{"formula": "4H-SnS2", "case": "ultrathin sheet, 2-layer-thick film", "xc": "HSE06@PBE", "ionization potential (IP) [eV]": 7.27, "lab value": "SnS2 (P-3m1): ionisation energy = 6.44 eV (single crystal, 300 K, slight surface contamination, possible band bending, XPS)"}
{"formula": "hexagonal WC", "case": "P at the C position, 1-in-18 replacement", "xc": "PBEsol", "density of electronic states g(E) within roughly 0.4 eV on either side of the Fermi level [states/eV per atom]": 0.137}
{"formula": "Co3Cu", "sg": "No. 221", "xc": "PBEsol", "total magnetic moment per atom [μB per atom]": 1.30}
{"formula": "m-HfO2", "case": "(010) surface, slab thickness = 10.3 Å", "xc": "PBEsol", "electron affinity χ [eV]": 1.56, "lab value": "HfO2 (phase not stated): electron affinity = 2.5 eV"}
{"formula": "InAlSb2", "sg": "P-4m2", "xc": "PBE0", "computed maximum bandgap in the neighbourhood of the Fermi energy [eV]": 2.160, "computed E_gap (HOMO-LUMO) [eV]": 2.160}
{"formula": "β-LiAsSe2", "case": "(010) surface, slab thickness = 5.4 Å", "xc": "PBEsol", "ionization potential (IP) [eV]": 5.32}
{"formula": "phenacite-type Ge3N4", "case": "(0001) surface, slab thickness = 4.7 Å", "xc": "PBE", "ionization potential (IP) [eV]": 6.11}
{"formula": "CaMgC2N4", "sg": "C2/m", "case": "(010) surface, 8.6 Å film", "xc": "PBEsol", "E_surf [J m-2]": 0.60}
{"formula": "In3NAs2", "sg": "No. 44", "case": "(100) surface, slab thickness = 6.0 Å", "xc": "WC", "computed energy gap [eV]": 0.71}
{"formula": "C54-TiSi2", "case": "Nb at the Ti position, x_Nb = 12.5%", "xc": "r2SCAN", "density of electronic states g(E) within roughly 0.4 eV on either side of the Fermi level [states/eV per atom]": 0.293}
{"formula": "trigonal BaSi2", "sg": "No. 164", "xc": "r2SCAN", "density of electronic states g(E) within roughly 0.2 eV on either side of the Fermi level [states/eV per atom]": 0.340}
{"formula": "YNi", "case": "(001) film, about 11 Å thick, with Si for the outermost Ni", "xc": "PW91", "density of electronic states g(E) within roughly 0.2 eV on either side of the Fermi level [states/eV per atom]": 0.840}
{"formula": "InBiPCl", "sg": "No. 160", "case": "ultrathin sheet, 2-layer-thick film", "xc": "PBE+D3(BJ)", "⟨dNN⟩ [Å]": 2.783, "distance between the outermost atomic planes [Å]": 12.64, "mean spacing of neighbouring layers [Å]": 7.706}
{"formula": "W2MoReS8", "sg": "Pmm2", "case": "neutral W vacancy (site 1 of 2), 24-atom cell", "xc": "PBE+D3(BJ)", "mean radial displacement of the defect's first coordination shell (positive outward) [Å]": -0.023, "maximum host-atom displacement [Å]": 0.089}
{"formula": "Rb2SiF6", "sg": "No. 225", "case": "(110) surface, slab thickness = 6.1 Å", "xc": "HSE06@PBE", "computed smallest valence-to-conduction band gap at the same k-point [eV]": 8.644}
{"formula": "Li4AgCl5", "sg": "No. 139", "case": "(100) surface, slab thickness = 5.6 Å", "xc": "PBEsol", "ionization potential (IP) [eV]": 5.04}
{"formula": "In2Ga2AsSb3", "sg": "P1", "case": "Ti substituting for Ga (next to 4 Sb), 1 in 8", "xc": "r2SCAN", "substitution energy E_sub [eV]": 0.73}
{"formula": "β-MgPd3", "sg": "Pm-3m", "case": "(111) surface, 4.5 Å film", "xc": "LDA", "workfunction [eV]": 5.01}
{"formula": "beta-Si3N4", "sg": "No. 176", "case": "(0001) surface, slab thickness = 7.3 Å", "xc": "PBE", "remark": "doubtful: it includes the strain energy of another functional's geometry", "E_surf [J m-2]": 2.74, "lab value": "Si3N4 (phase not stated): mean surface energy = 1.8 J/m² (clean powder)"}
{"formula": "Ni2AsSb", "sg": "P-6m2", "case": "neutral As vacancy, 32-atom cell, from the pure elements", "xc": "r2SCAN", "remark": "doubtful: it includes the strain energy of another functional's geometry", "formation energy [eV]": 1.58}
{"formula": "In5GaSe6", "sg": "Cm", "case": "sheet, 2 layers", "xc": "PBE+D3(BJ)", "remark": "doubtful", "electron affinity χ [eV]": 4.62}
{"formula": "GeSiC2", "sg": "No. 160", "case": "(11-20) surface, slab thickness = 6.4 Å", "xc": "PET-OMAD-S (machine-learned potential)", "E_surf [J m-2]": 2.05}
{"formula": "Ga2AlSb3", "sg": "Imm2", "case": "(100) surface, 4.3 Å film", "xc": "PBEsol+D3(BJ)", "remark": "doubtful: it includes the strain energy of another functional's geometry", "E_surf [J m-2]": 0.74}
{"formula": "LaRh3B2", "sg": "P6/mmm", "xc": "r2SCAN", "computed energy gap [eV]": 0.00, "lab value": "band gap = 0 eV (CaCu5 type, a metal, no gap)"}
{"formula": "TaNb", "case": "(010)-oriented film, approx. thickness: 14 Å, orientation: {110} (parent cubic basis)", "xc": "PW91", "workfunction [eV]": 4.65}
{"formula": "InGaO3", "sg": "R-3", "case": "(0001) surface, 4.7 Å film", "xc": "PBEsol", "ionization potential (IP) [eV]": 5.34}
{"formula": "Ti2SiGe", "sg": "No. 31", "case": "(100) surface, slab thickness = 9.2 Å", "xc": "r2SCAN", "density of electronic states g(E) within roughly 0.2 eV on either side of the Fermi level [states/eV per atom]": 0.487}
{"formula": "Y4S3O3", "sg": "No. 30", "xc": "LDA", "electron band mass [m₀]": 0.91}
{"formula": "2H-MoSe2", "case": "Sb at the Mo position, 1-in-8 doping, with +3% equibiaxial strain parallel to (0001)", "xc": "PET-OMat-S+D3(BJ) (machine-learned potential)", "substitution energy E_sub [eV]": 3.95}
{"formula": "HfZr2TiO8", "sg": "No. 111", "xc": "PBEsol", "remark": "doubtful: it includes the strain energy of another functional's geometry", "Zr3TiO8–Hf3TiO8 mixing energy (P-43m endmembers as reference) [meV/atom]": 0.204}
{"formula": "NaSi2N3", "sg": "No. 36", "case": "(110) surface, slab thickness = 9.5 Å", "xc": "PBE", "ionization potential (IP) [eV]": 4.46}
{"formula": "InBP2", "sg": "R3m", "case": "(11-20) surface, 3.7 Å film", "xc": "RPBE", "computed smallest valence-to-conduction band gap at the same k-point [eV]": 1.232}